DFT results

With DFT (r2SCAN), we obtain for Mn2Na2S3 (space group C2/c, monoclinic) a pressure derivative of the band gap of -62.7 meV/GPa, a calculated band gap volume deformation potential of 2.38 eV, a calculated logarithmic volume derivative of the minimum direct bandgap of 2.50 eV, a d(log moment)/d(log volume) of 0.18 and a bulk modulus under hydrostatic loading of 38.0 GPa. With r²SCAN+rVV10, we obtain for AgYSe2 (space group P3m1, trigonal) a pressure derivative of the band gap of -40.8 meV/GPa, a calculated band gap volume deformation potential of 2.46 eV, a calculated logarithmic volume derivative of the minimum direct bandgap of -1.89 eV and a bulk modulus under hydrostatic loading of 60.3 GPa. With DFT (r2SCAN), we obtain for SnInRh3S2 (space group R-3m, rhombohedral) a pressure derivative of the band gap of -5.7 meV/GPa, a calculated band gap volume deformation potential of 0.66 eV, a calculated logarithmic volume derivative of the minimum direct bandgap of -0.90 eV and a bulk modulus under hydrostatic loading of 117 GPa. Calculations on GaAlCl4 (space group Pnna) with r²SCAN+rVV10 yield a pressure derivative of the band gap of -132 meV/GPa, a calculated band gap volume deformation potential of 2.08 eV and a bulk modulus under hydrostatic loading of 15.8 GPa. Calculations on C10H12Br10S8 (space group P-1, triclinic) with r²SCAN+rVV10 yield a pressure derivative of the band gap of -23.3 meV/GPa, a calculated band gap volume deformation potential of 0.27 eV, a calculated logarithmic volume derivative of the minimum direct bandgap of 0.07 eV and a bulk modulus under hydrostatic loading of 11.5 GPa. With r²SCAN+rVV10, we obtain for Cd2P2Se6 (space group R-3, rhombohedral) a pressure derivative of the band gap of 76.2 meV/GPa, a calculated band gap volume deformation potential of -1.78 eV, a calculated logarithmic volume derivative of the minimum direct bandgap of -1.10 eV and a bulk modulus under hydrostatic loading of 23.3 GPa. Calculations on zinc-blende AlAs (space group F-43m) with DFT (r2SCAN) yield a pressure derivative of the band gap of -19.5 meV/GPa, a calculated band gap volume deformation potential of 1.48 eV, a calculated logarithmic volume derivative of the minimum direct bandgap of -8.55 eV and a bulk modulus under hydrostatic loading of 75.9 GPa. Measurements on it find a bulk modulus of 77 GPa (zincblende). With r²SCAN+rVV10, we obtain for AgCuBa2As2 (space group P-6m2, hexagonal) a pressure derivative of the band gap of -8.3 meV/GPa, a calculated band gap volume deformation potential of 0.46 eV, a calculated logarithmic volume derivative of the minimum direct bandgap of -3.59 eV and a bulk modulus under hydrostatic loading of 55.2 GPa. Calculations on MnSr2BaSe4 (space group Cmcm, orthorhombic) with r²SCAN+rVV10 yield a pressure derivative of the band gap of -51.5 meV/GPa, a calculated band gap volume deformation potential of 2.21 eV, a calculated logarithmic volume derivative of the minimum direct bandgap of 2.59 eV, a d(log moment)/d(log volume) of 0.09 and a bulk modulus under hydrostatic loading of 42.9 GPa. With DFT (r2SCAN), we obtain for K2S3O6 (space group Pnma, orthorhombic) a pressure derivative of the band gap of -36.1 meV/GPa, a calculated band gap volume deformation potential of 0.64 eV, a calculated logarithmic volume derivative of the minimum direct bandgap of 0.64 eV and a bulk modulus under hydrostatic loading of 17.7 GPa. With r²SCAN+rVV10, we obtain for MgSb (space group Pbca, orthorhombic) a pressure derivative of the band gap of 2.2 meV/GPa, a calculated band gap volume deformation potential of -0.09 eV, a calculated logarithmic volume derivative of the minimum direct bandgap of -0.30 eV and a bulk modulus under hydrostatic loading of 41.6 GPa. Calculations on C14H15BrN2O (space group P21, monoclinic) with r²SCAN+rVV10 yield a pressure derivative of the band gap of -163 meV/GPa, a calculated band gap volume deformation potential of 1.65 eV, a calculated logarithmic volume derivative of the minimum direct bandgap of 1.53 eV and a bulk modulus under hydrostatic loading of 10.1 GPa.